Simulation summary

1. amorphous phase of InGaZnO4 (270 K/ps quench), O atom (neighbours Ga at 1.96 Å (which has 4 O), Zn at 2.04 Å (4 O), Zn at 2.05 Å (4 O), In at 2.12 Å (5 O); 2.32 Å from the defect) at an O vacancy (charge +2; the missing O was bonded to 2 In and 1 Zn; nearest metals Zn at 2.0 Å, In at 2.5 Å, In at 2.6 Å, Zn at 2.8 Å and Zn at 3.0 Å), 1 eV broadening, energies calibrated against the measured ZnO peak: r²SCAN with a full core hole (remark: such values missed their lab check; a learned potential made the glass; includes a lasting rearrangement of the glass) photon energy at which the O K-edge absorption cross section first reaches 0.25 Mb 532.45 eV, O K-edge XAS centroid (528–548 eV) 538.10 eV, O K-edge XAS peak position (only peak) 537.4 eV
2. amorphous In-Ga-Zn-O (In:Ga:Zn = 3:1:2), O atom (neighbours In at 2.05 Å (which has 4 O), In at 2.13 Å (6 O), In at 2.16 Å (5 O); 2.76 Å from the defect) at an O vacancy (charge +1; the missing O was bonded to 2 In and 1 Ga; nearest metals In at 1.9 Å, In at 2.1 Å, Ga at 2.3 Å, In at 3.3 Å and In at 3.7 Å): r2SCAN (remark: not checked against measurements; a learned potential made the glass; it may ionize in a larger cell; this form is never the stable one in HSE06) ¹⁷O isotropic hfcc -46.2 MHz, principal ¹⁷O hyperfine coupling constant of smallest magnitude -35.8 MHz, intermediate-magnitude principal component of the oxygen-17 hyperfine interaction -36.3 MHz, largest-magnitude ¹⁷O A-tensor principal component -66.6 MHz
3. cubic MgO (magnesia) (space group #225), recoiling Mg atom, 184-atom simulation box at 0 K, one trajectory at recoil energy 97.2 eV, 6 bonded O neighbours, knock-on along [-0.1 0.11 -1] at 8° to the direction towards one of them, O atom 2.1 Å forward along the recoil axis and 0.3 Å off it: RPBE on r²SCAN geometries (remark: not checked against measurements) E_stored (relaxed defect configuration) 9.80 eV
4. gas-phase reaction TiMe(NMe2)3 → Ti(NMe2)3 + Me: a collision-limit estimate on ωB97M(2)//PBE0-D3(BJ) (remark: not checked against measurements) log10(k∞,max/s⁻¹) at 200 °C -12.8, log10(k∞,max/s⁻¹) at 300 °C -7.4, log10(k∞,max/s⁻¹) at 400 °C -3.7
5. RhBi2 (space group P-1), r2SCAN structure, axes a < b < c: r²SCAN + Boltzmann transport with a constant mean free path (remark: not checked against measurements; without dispersion, so weakly bound layers or chains may lie too far apart) orbital MR (B ⊥ I, Bλ = 100 T nm, three-axis average) 6.0 %, orbital MR (B ⊥ I, Bλ = 1000 T nm, three-axis average) 140 %, ordinary (orbital) longitudinal magnetoresistance averaged over three axes at a field–mean-free-path product of 100 T nm 2.8 %, ordinary (orbital) longitudinal magnetoresistance averaged over three axes at a field–mean-free-path product of 1000 T nm 42 %
6. O-covered Mo(110) (0.50 ML, threefold sites, 2×1), C atom (bonded to 3 H and C; C-C 1.53 Å) of intact adsorbed GaEt3, at a coverage of 0.89/nm²: r²SCAN ΔSCF on r²SCAN+rVV10 geometries (remark: not checked against measurements; at best metastable, as a reacted form is lower) C 1s binding energy plus adsorbate-free surface work function, minus the 1s binding energy of C bonded to 3 H and C in gaseous triethylgallium -1.25 eV, initial-state part of the C 1s shift (relative to C bonded to 3 H and C in gaseous GaEt3, after adding the adsorbate-free surface's work function) 0.35 eV, final-state (screening) part of the C 1s shift (relative to C bonded to 3 H and C in gaseous GaEt3, after adding the adsorbate-free surface's work function) -1.60 eV
7. dissociation of adsorbed CH2CHCH2O into adsorbed CH2CHCH2 and O on Rh(111): RPBE//rev-vdW-DF2 (remark: not checked against measurements) ΔE of reaction with adsorbates at infinite separation -0.71 eV
8. Be-substituted InP (F-43m, In-site dopant fraction 6.25%, dopant concentration 1.2×10²¹ cm⁻³), non-SOC calculation, ordered array of charge-neutral dopants, undoped r2SCAN+rVV10 cell parameters: HSE06 on r²SCAN geometries (remark: this method missed its lab check) calculated shift in bandgap energy from the undoped to the doped crystal (host-like band edges) -0.014 eV
9. amorphous In-Ga-Zn-O (In:Ga:Zn = 4:1:1), O atom (bonded to 3 In and 1 Ga; to 2 In and 1 Ga without the defect; 3.63 Å from the defect) at interstitial H (charge -1; as a hydroxyl; nearest metals Ga at 2.4 Å, In at 2.6 Å, In at 2.7 Å, In at 2.8 Å and In at 3.2 Å): HSE06 on r²SCAN geometries (remark: such values missed their lab check; a learned potential made the glass; metals trap two of the electrons, and in HSE06 such forms are almost never as stable as charge +1; includes a lasting rearrangement of the glass; the sign means little, as η is near 1) ¹⁷O C_Q -3.66 MHz
10. pre-reaction complex for the gas-phase abstraction reaction ScBr3 + SiH3 → ScBr2 + SiH3Br, in the doublet electronic state: PW6B95-D3(BJ)//ωB97X-D3(BJ) (remark: not checked against measurements) 298 K enthalpy referenced to the isolated reactants -56.8 kJ/mol
11. isolated titanium adatom on an unsupported 2H-MoTe2 monolayer: r²SCAN+rVV10 + spin-orbit coupling (remark: the same atoms are lower as another defect; such values missed their lab check) charge-state transition level (+/2+) referenced to the VBM -0.25 eV, charge-state transition level (+/2+) under the CBM 1.28 eV, vacuum-referenced (+2/+1) charge transition level -5.19 eV, charge-state transition level (0/+) referenced to the VBM 0.58 eV, charge-state transition level (0/+) under the CBM 0.46 eV, vacuum-referenced (+1/0) charge transition level -4.36 eV
12. a-SrTiO3, reaction Sr-O + H2O → Sr-OH + H-O of one molecule with one Sr-O bond, a single bond of length 2.63 Å selected for low TS energy, target Sr bound to 7 O, departing O bound to 1 Ti plus 3 Sr at 90°, 118° and 145° from the bond: PBE0-D3(BJ) on r²SCAN+rVV10 geometries (remark: barely checked against measurements; a learned potential made the glass; other bonds change too; probably about 0.2 eV too low, to judge by coupled cluster on molecules; the search is unsure in glasses with a metal; next to no barrier is left with zero-point energy; the attacked bond doesn't fully break) activation energy relative to the molecule's lowest-energy state next to the bond 0.03 eV
13. Cu vacancy on Al-terminated C2/m CuAl(11-1), surface atoms displaced to the most stable 1×1 structure found, β = 125° setting: r2SCAN (remark: not checked against measurements; its lowest form is Al vacancy plus Al on Cu's site; a lower path may exist; this form of the face wouldn't be stable in equilibrium) Vineyard frequency prefactor, [1-10] crossing hop 27 THz, magnitude of the imaginary frequency at the saddle point, across [1-10] 1.0 THz
14. the first intermediate in the aqueous cleavage of the Si-N bond of Si(NH2)2F-NHSiH3 (a cluster model of silicon nitride) by water, 4 further explicit waters, in pure water, associative path; at this point: adduct: ωB97M-V/SMD//B3LYP-D4 bond order (Wiberg) of the Si–N linkage to the departing fragment 0.75, IAO partial charge of the central Si 1.79 e, IAO partial charge of the leaving nitrogen atom -1.18 e, Si-O Wiberg bond order (new bond) 0.37
15. alpha-Al2O3 (space group R-3c), vacancy of Al next to interstitial H, charge -1, spin 1/2, about C1 symmetry: r²SCAN on HSE06 geometries spin population summed over all Al atoms -0.01 electrons, spin population summed over all H atoms 0.00 electrons, spin population summed over all O atoms 1.01 electrons
16. V_O defect in the interface region of Al2O3 on GaN(0001), 2.7 Å into amorphous Al2O3 from interface 1 (Ga face, (0001), of GaN), site bonded to 3 Al: HSE06 (remark: one site in one model; shallow levels aren't counted; includes a wider rearrangement of the stack; a lower structure may be missing) stable charge state across the GaN band gap 2 e
17. Si(100) (2×1) reconstructed surface with every dimer atom capped by one Cl, inhibitor layer of butanethiol (bound by BuSH + Cl* → C4H9S* + HCl), A = 1.18 nm² per cell: optB88-vdW//r²SCAN+rVV10 (remark: r2SCAN+rVV10 missed its lab check on layers' densities and losses; the full layer is unfavourable at 200 °C and 100 Pa; this layer may not form) reaction energy per additional molecule on increasing the coverage from 5.9 to 6.8 nm⁻² 0.08 eV
18. the reaction SiCl3CH3* → SiCl2CH3* + Cl* on Si-terminated IrSi(011) (axes b < a < c): rev-vdW-DF2 (remark: this method missed its lab check; further bonds break past the saddle) reaction barrier measured from the adsorbed reactant 0.77 eV, transition-state level on the energy profile, with the gas-phase reactant as zero 0.29 eV
19. gas-phase reaction TiCpEt3 → TiCpHEt2 + C2H4: CCSD(T)//PBE0-D3(BJ) (remark: not checked against measurements) single-step enthalpy barrier at 298 K 123.9 kJ/mol
20. bare (111) face of copper, reaction CHO2* + H2O → HCOOH + OH* at a full inhibitor layer of HCOOH (bound by HCOOH → CHO2* + ½ H2; 6.7 per nm²), supercell area 1.48 nm², p_gas = 10 Pa: transition-state theory on optB88-vdW//r²SCAN+rVV10 (remark: r2SCAN+rVV10 missed its lab check on layers' densities and losses) log10 of the backward rate constant (s⁻¹) at 250 °C 12.9, base-10 logarithm of the reactive sticking coefficient, 250 °C -1.9
21. Ge(100)-(2×1), with one H on each dimer atom, band of the twist of CH2 bonded to C and N (3 modes per cell) at the reacting site after the step Ge-H* + Hf(NEtMe)4 → Ge-Hf(NEtMe)3* + HNEtMe, 1.3 nm² cell: PBEsol (remark: not checked against measurements; the product may have lower forms) absolute IR intensity A per cell (E-field perpendicular to the surface) 0.0 km/mol
22. amorphous In-Ga-Zn oxide (In:Ga:Zn = 2:2:1), In atom (bonded to 5 O; 3.03 Å from the defect) at interstitial H (charge -1; as a hydroxyl; nearest metals Zn at 2.4 Å, Ga at 2.5 Å, In at 2.5 Å, In at 3.0 Å and Ga at 3.2 Å): HSE06 on r²SCAN geometries (remark: such values missed their lab check, which had only other elements; a learned potential made the glass; it may ionize in a larger cell; metals trap two of the electrons, and in HSE06 such forms are almost never as stable as charge +1; the sign means little, as η is near 1) quadrupole coupling constant C_Q of ¹¹⁵In -122 MHz
23. Pca2₁ Hf0.5Zr0.5O2 with 6.25% Ti on the cation sites, (111) thin film, in-plane biaxial strain +1%, one Hf15Zr15Ti2O64 quasirandom supercell, homogeneous ferroelectric switching along the Pbcm path in which O²⁻ penetrates the cation planes: LDA (remark: the same calculation in r2SCAN+rVV10 missed its lab check; real films switch at far lower fields) Ec,int from the path's maximum slope, forward direction 15.7 MV/cm, intrinsic Ec from the steepest slope of the path (backward) 16.9 MV/cm
24. the bcc W(110) / C54 TiSi2(001) junction, listed from the bottom up, matched at 11:4 surface cells, strained by up to 1.7%, each crystal's close-packed rows turned from the last one's by 12°, with a the shortest axis and c the longest: PBEsol (remark: the same calculation in r2SCAN missed its lab check; an idealized interface) work of adhesion between lower tungsten and upper TiSi2 4.50 J m⁻²